Computed values

HLE17 run on CaTiCl₆ in R-3, No. 148 finished: calculated band gap = 2.1 eV
MACE-MPA-0 (machine-learned potential) run on Pd₂AuCuSn₄ in P-31m, No. 162 finished: transverse speed of sound in a polycrystal = 1.506 km/s, elastic Debye temperature = 182.9 K
GGA-PBEsol run on Ta₂Sb₂SO in P-1, No. 2 finished: formation energy = -0.8 eV/atom
DFT-LDA run on C₆H₈As₂O₄S in P2₁/m, No. 11 finished: hole mass (harmonic mean over directions) = 0.704 m_e